Computed values

r2SCAN+rVV10 predicts that the etch step (*Ge)2(*GeH)Ge• + C2F6(g) → (*Ge)2(*GeH)GeF + CF3(CF2)(g) (the dangling bond taking F from C2F6) on hydrogen-passivated Ge(100)-2×1 surface with one hydrogen atom on each dimer atom (1.28 nm² surface cell) has a zero-point correction to the activation barrier (from the adsorbed state) of -0.09 eV, a zero-point correction to the transition-state energy (relative to the separated reactants) of -0.07 eV, a zero-point correction to the adsorption energy before reaction of 0.01 eV and a zero-point correction to the reaction energy (from the separated reactants to the separated products) of -0.07 eV.
r2SCAN+rVV10 predicts that the reaction O-AlCl2* + H2O2 → O-AlCl(OOH)* + HCl (co-reactant's ligand exchange; following O-H* + AlCl3 → O-AlCl2* + HCl; the grafted Al is bonded to one O and one OH of the surface) on (101)-oriented alpha-cristobalite SiO2 with a silanol number of 4.9 OH/nm2 (all single silanols) (1.63 nm² supercell) has a zero-point correction to the activation barrier (from the adsorbed state) of -0.05 eV, a zero-point correction to the transition-state energy (relative to the separated reactants) of 0.01 eV, a zero-point correction to the adsorption energy before reaction of 0.05 eV and a zero-point correction to the reaction energy (from the separated reactants to the separated products) of -0.10 eV.